With WC, we obtain for Ta8Al (I4/mmm) a density of states N(E) averaged over approximately EF ± 0.2 eV of 1.054 states/eV per atom. Calculations on SrRu2SiAs (I4mm) with PET-OMat-S (machine-learned potential) yield a V/N of 19.1 Å3/atom. With DFT (PBEsol), we obtain for ordered In0.25Al0.25Ga0.5As0.5Sb0.5 (Pm) a Voigt–Reuss–Hill shear modulus of 29.62 GPa, a Hill Young's modulus EH of 75.47 GPa, a maximum zone-centre vibrational frequency of the computational cell of 335.8 cm^-1, a ΔE_mix vs. Pm InGa3As2Sb2 and Pm InAl3As2Sb2 of 2.365 meV per atom, a Poisson's ratio (Hill) of 0.274 and a HV (empirical estimate) of 4.473 GPa. With vdW-DF-cx, we obtain for ordered Cd0.5Zn0.5S0.5Se0.5 (P3m1) a V/N of 23.7 Å3/atom. Calculations on FeCu2Ga4 (I4/mmm) ((100)-plane biaxial strain: -2%) with DFT (PBEsol) yield a lowest zone-center optical phonon frequency (negative if imaginary) of 61.58 cm^-1. Calculations on ordered Ga2Si0.5Ge1.5O7 (R-3m) with hybrid DFT (HSE06) yield a calculated bandgap of 2.80 eV. Calculations on LiNa2CuO2 (I4/mmm) with DFT (r2SCAN) (remark: without LO-TO splitting) yield a top zone-centre optical mode of 787 cm^-1. With DFT (PBEsol), we obtain for ordered Ga0.6Al0.4As0.8Sb0.2 (R3m) (constrained to the Ga3Al2P4Sb lattice) a lowest zone-center optical phonon frequency (negative if imaginary) of 30.24 cm^-1. With N12, we obtain for Ag2CdVTe4 (I-42m) (-1.5% uniaxial strain along [001]) a calculated bandgap of 0.00 eV. With DFT (r2SCAN), we obtain for TlNaCdSnS4 (I-4) a ΔEf of -0.78 eV/atom. Calculations on LaYAgZn (F-43m) with PET-MAD-S 1.6 (machine-learned potential) yield a V/N of 25.2 Å3/atom. Calculations on TiSn3S6Se2 (R-3m) with DFT (PBEsol) yield a lowest zone-center optical phonon frequency (negative if imaginary) of -35.73 cm^-1. With PET-OMat-S (machine-learned potential), we obtain for Ti3RuRh2 (P4/mmm) (remark: without LO-TO splitting) a top zone-centre optical mode of 275 cm^-1. With MACE-MPA-0+D3(BJ) (machine-learned potential), we obtain for ordered Mg0.5Cd0.25Zn0.25O (P4mm) a Voigt–Reuss–Hill shear modulus of 54.55 GPa, a Hill Young's modulus EH of 145.3 GPa, an elastic constant C11 of 274.5 GPa, an elastic constant C12 of 94.56 GPa, an elastic constant C13 of 125.5 GPa and an elastic constant C33 of 136.9 GPa. Calculations on ordered Sn0.25Si0.25Ge0.5 (P-4m2) with DFT (r2SCAN) yield a calculated minimum vertical band gap of 0.348 eV. Calculations on Zn3SSeTe (Imm2) with DFT (r2SCAN) yield a density ρ of 5.130 g/cc, a mean distance to the closest neighbouring atom of 2.446 Å, a cell length a of 4.061 Å, a cell parameter along the b axis of 4.062 Å, a c-axis lattice parameter of 17.06 Å and a mean Zn-site bond distance (CN = 4) of 2.482 Å.